Computed values

According to r2SCAN+rVV10, N2H4 on H-terminated Si(111), all top-layer Si dangling bonds capped by H (molecularly adsorbed at 0.87 per nm²) has a surface deformation energy of 0.04 eV, a ΔE_def of the adsorbate of 0.00 eV, an adsorbate-surface interaction energy E_int at the adsorbed geometry of -0.28 eV, a nonlocal dispersion contribution to the adsorption energy of -0.14 eV, a ΔZPE_ads of 0.03 eV and a highest normal-mode wavenumber of the adsorbate in the harmonic approximation of 3538 1/cm.